monoclinic Sb₇GaAs₈ (space group Pm, No. 6) | DFT-LDA | formation enthalpy 0.00 eV atom⁻¹
cubic ordered GaAs₀.₇₅P₀.₂₅ (space group P4̄3m, No. 215) | MACE-MPA-0 (machine-learned potential) | formation enthalpy -0.37 eV atom⁻¹
hexagonal Ta₂NbC₃ (space group P6̄m2, No. 187) | PET-OMat-S (machine-learned potential) | formation enthalpy -0.43 eV atom⁻¹
monoclinic In₄GaNSb₄ (space group Cm, No. 8) | DFT (PBEsol) | formation enthalpy 0.03 eV atom⁻¹
tetragonal HfZrNiSi₂ (space group I4̄m2, No. 119) | SevenNet-l3i5 (machine-learned potential) | formation enthalpy -0.54 eV atom⁻¹
orthorhombic ordered SnS₀.₁₂₅Te₀.₈₇₅ (space group Pmmm, No. 47) | DFT (PBE) (remark: doubtful: it includes the strain energy of another functional's geometry) | formation enthalpy -0.27 eV atom⁻¹
CoCu2Sn (space group P4/mmm) | revTPSS (remark: doubtful: it includes the strain energy of another functional's geometry) | formation enthalpy 0.03 eV atom⁻¹
hexagonal Li₅Ag₃CrO₆ (space group P6₃cm, No. 185) | PBE+U | formation enthalpy -1.57 eV atom⁻¹
trigonal Mn₂CoO₃ (space group P3̄m1, No. 164) | DFT (PBEsol) (remark: doubtful) | formation enthalpy -1.04 eV atom⁻¹
tetragonal zinc indium selenide (ZnIn₂Se₄) (space group I4̄, No. 82) | r²SCAN+D3(BJ) (remark: doubtful: it includes the strain energy of another functional's geometry) | formation enthalpy -0.73 eV atom⁻¹
orthorhombic HgSnSeTe (space group Ima2, No. 46) | revTPSS (remark: doubtful: it includes the strain energy of another functional's geometry) | formation enthalpy -0.16 eV atom⁻¹
orthorhombic Zn₃O₂Te (space group Imm2, No. 44) | MACE-MPA-0 (machine-learned potential) | formation enthalpy -1.02 eV atom⁻¹
monoclinic HfPtS₂Se₂ (space group C2/m, No. 12) | MACE-MPA-0 (machine-learned potential) (remark: doubtful: it includes the strain energy of another functional's geometry) | formation enthalpy -0.82 eV atom⁻¹
orthorhombic Ba₂SrHf₃O₉ (space group Cmmm, No. 65) | DFT (PBE) (remark: doubtful) | formation enthalpy -3.31 eV atom⁻¹
NiAuSn6Bi2 (space group C2) | DFT (PBEsol) | formation enthalpy -0.10 eV atom⁻¹
monoclinic Sr₂Pb₂As₃Cl₃ (space group Cm, No. 8) | optB88-vdW (remark: doubtful: it includes the strain energy of another functional's geometry) | formation enthalpy -1.21 eV atom⁻¹
cubic PbSn (space group Pm3̄m, No. 221) | DFT (PBEsol) | formation enthalpy 0.04 eV atom⁻¹
Ta₂AlC MAX phase (space group P6₃/mmc, No. 194) | MACE-MPA-0 (machine-learned potential) | formation enthalpy -0.57 eV atom⁻¹
rhombohedral Ga₂NTe (space group R3̄m, No. 166) | DFT (PBE) | formation enthalpy 0.28 eV atom⁻¹
monoclinic ordered MgSn₀.₅Ge₀.₅N₂ (space group Pc, No. 7) | PET-OMat-S (machine-learned potential) | formation enthalpy -0.52 eV atom⁻¹
tetragonal ordered CuCl₀.₂Br₀.₈ (space group I4/mmm, No. 139) | PBEsol+D3 | formation enthalpy -0.24 eV atom⁻¹
AlNbO2Se2 (space group Cmmm) | DFT (PBE) (remark: doubtful: it includes the strain energy of another functional's geometry) | formation enthalpy -1.38 eV atom⁻¹
Ca4Mg7Zn (space group Amm2) | rSCAN (remark: doubtful: it includes the strain energy of another functional's geometry) | formation enthalpy -0.13 eV atom⁻¹
orthorhombic Hf₂MoRu₃Si₃ (space group Amm2, No. 38) | DFT (PBEsol) | formation enthalpy -0.79 eV atom⁻¹
rhombohedral ordered Ga₀.₅Al₀.₅As₀.₅Sb₀.₅ (space group R3m, No. 160) | PET-OMat-S (machine-learned potential) | formation enthalpy -0.26 eV atom⁻¹
rhombohedral Mg₂Cu₃Ag (space group R3̄m, No. 166) | r²SCAN+D4 (remark: doubtful: it includes the strain energy of another functional's geometry) | formation enthalpy -0.05 eV atom⁻¹
rhombohedral InAuSb₂ (space group R3m, No. 160) | rSCAN (remark: doubtful: it includes the strain energy of another functional's geometry) | formation enthalpy 0.02 eV atom⁻¹
HgCdSTe (space group R3m) | PET-OMat-S (machine-learned potential) | formation enthalpy -0.33 eV atom⁻¹
monoclinic TiPtS₄ (space group P2/m, No. 10) | PBE+D3(BJ) | formation enthalpy -0.85 eV atom⁻¹
tetragonal HgClI (space group P4̄m2, No. 115) | PBE+D3(BJ) | formation enthalpy -0.59 eV atom⁻¹
Al4SnSiO10 (space group Amm2) | PBE+D3(BJ) (remark: doubtful: it includes the strain energy of another functional's geometry) | formation enthalpy -2.64 eV atom⁻¹
LiAgTe (space group F-43m) | MACE-MPA-0 (machine-learned potential) | formation enthalpy -0.58 eV atom⁻¹